* unterminated α-Al2O3(0001), recoil ejection of Al from the surface, kicked atom Al, the highest in the slab, with 3 Al-O bonds to the surface, launched at 50° to the outward surface normal, azimuth random among open directions, cell area 1.37 nm², 0 K: DFT (r2SCAN) average Al-O bond length to the surface before the kick 1.69 Å, QTAIM charge of the kicked Al atom prior to the kick 2.44 e, average Bader charge on the bonded O neighbours prior to recoil -1.64 e
* amorphous multicomponent oxide with In, Ga and Zn cations in a mole ratio of 1:4:1, O atom (bonded to 1 In and 2 Ga; 3.32 Å from the defect) at interstitial H (charge +1; as a hydroxyl; nearest metals Ga at 2.4 Å, Zn at 2.5 Å, Ga at 3.1 Å, Ga at 3.2 Å and Ga at 3.3 Å): LAK on r2SCAN geometries (remark: such values missed their lab check; a learned potential made the glass; includes a lasting rearrangement of the glass) ¹⁷O NMR quadrupolar coupling parameter C_Q 4.49 MHz
* the reaction CH3CH(CH3)OH* → CH3CH(CH3)O* + H* on Ru(0001) precovered with 1.3 PhEt per nm², 1.59 nm² cell, PhEt: ethylbenzene: harmonic transition-state theory on RPBE//rev-vdW-DF2 (remark: may be too fast, as any rise to the separated fragments isn't counted; the reactant is unbound in this method, so this means little) log10 k_f(200 °C) in s⁻¹ 7.4, log10 k_f(300 °C) in s⁻¹ 8.3, log10 k_f(400 °C) in s⁻¹ 9.0
* MgZn7Se8 (F-43m), Ag on Zn's site, an ordered alloy, on the 4b site with 4 Se neighbours at a mean 2.47 Å, in the growth that favours it most, with chemical potentials relative to the elements of -0.18 eV for Ag and -1.66 eV for Zn: r2SCAN with HSE06 band edges + a polaron self-interaction correction (remark: not checked against measurements) defect formation energy at the valence band maximum (q = 0) 0.73 eV
* cubic Sc2O3 (Ia-3), interstitial Ti: DD-RSH-CAM nearest-neighbour Ti–O distance, charge state +4 1.90 Å, nearest-neighbour Ti–O distance, charge state +3 1.99 Å, nearest-neighbour Ti–O distance, charge state +2 2.10 Å, nearest-neighbour Ti–O distance, charge state +1 2.16 Å, nearest-neighbour Ti–O distance, charge state 0 2.17 Å, nearest-neighbour Ti–O distance, charge state -1 2.19 Å
* P-4m2 phase of Si3Ge with lead substituted for 1.04% of its silicon atoms (3.8×10²⁰ dopants per cm³), ordered (non-random) alloy, ordered array of neutral dopants, site adjacent to 2 Si and 2 Ge atoms, undoped-host r2SCAN cell, site point group C2v, SOC off: DFT (r2SCAN) (remark: not checked against measurements; another form is close in energy, and other methods may prefer it) number of free carriers each dopant contributes to the host bands 0.00
* pristine Cu(111), I atom (bonded to 3 Cu of the surface; one of 2 alike) of reacted BI3 (split into BI (on Cu) and 2 × I (on Cu)), 1.14 nm⁻² coverage: r2SCAN on r2SCAN+rVV10 geometries (remark: other products may be lower) initial-state Bader charge of I (no core hole) -0.30 e, Bader charge of I with the core hole (hole charge included) 0.06 e, core-hole-induced increase in the adsorbate's Bader electron count (overestimates CT) 0.72
* hydrogen-passivated Si(100)-2×1 surface with one H bonded to each dimer Si atom, reaction Si-H* + InEt3 → Si-InEt2* + C2H6 (ligand exchange on a hydrogen-ended surface), periodic cell with a 1.18 nm² cross section: rev-vdW-DF2//r2SCAN+rVV10 (remark: not checked against measurements) adsorption energy E_ads of the reactant (negative = exothermic) -0.69 eV, final-state energy with the by-product desorbed, referenced to the isolated reactants -1.32 eV, E_rxn at the preferred site among those considered (non-interacting reactants to non-interacting products) -1.45 eV, pre-desorption reaction energy E_rxn (vs. separated reactants) -1.63 eV, desorption energy of the gaseous byproduct 0.31 eV